DFT results

## Y3CuO [Cmcm]
r2SCAN meta-GGA results
elongation of the equilibrium shape: 1.03
flatness of the equilibrium shape: 1.01
share of the equilibrium shape on its main form of face: 21 %
mean surface energy of the equilibrium shape: 1.149 J/m²
formation energy of a 5 nm particle: -1.166 eV per atom
sphericity of the equilibrium shape: 0.97